Computed values

Calculations on MgAuF$_{6}$ in C2/c with r²SCAN yield a formation energy of -2.05 eV per atom.
With r²SCAN, we obtain for Sr3CaCl4F4 in P4mm a formation energy of -3.58 eV per atom.
Calculations on Ag$_{2}$Cr$_{2}$O$_{7}$ in C2/m with r²SCAN yield a formation energy of -1.39 eV per atom. Experimentally, Ag2Cr2O7 (P-1) has a formation enthalpy of -1218 kJ/mol (298 K).
Calculations on Zr$_{6}$AgBi$_{2}$ in P-62m with r²SCAN yield a formation energy of -0.29 eV per atom.
With r²SCAN, we obtain for Mn2Co2Ni2InAl in P-4m2 a formation energy of -0.32 eV per atom.
Calculations on Ba$_{2}$Ag$_{2}$SbP in P-6m2 with r²SCAN+rVV10 yield a formation energy of -0.88 eV per atom.
Calculations on TaAgAl in P2$_{1}$/m with r²SCAN yield a formation energy of -0.14 eV per atom.
Calculations on KGe in I4$_{1}$/acd with r²SCAN yield a formation energy of -0.28 eV per atom.
With r²SCAN+rVV10, we obtain for K$_{2}$TlSeS in P2$_{1}$/m a formation energy of -0.96 eV per atom.
With r²SCAN, we obtain for Ni$_{14}$SnSb in P4/mmm a formation energy of -0.02 eV per atom.
Calculations on CoMnTeO$_{6}$ in P4$_{2}$nm with r²SCAN+U yield a formation energy of -1.46 eV per atom.
With r²SCAN, we obtain for La5CrPb3 in P-62m a formation energy of -0.53 eV per atom.
With r²SCAN, we obtain for Ti$_{6}$Nb$_{3}$Au in P2$_{1}$/m a formation energy of -0.07 eV per atom.
With r²SCAN, we obtain for YPt$_{2}$Ga in P6$_{3}$/mmc a formation energy of -1.13 eV per atom.
With r²SCAN, we obtain for Ti$_{3}$ZnIn in C2/m a formation energy of -0.17 eV per atom.
Calculations on Rh$_{4}$Pt in Immm with r²SCAN yield a formation energy of -0.01 eV per atom.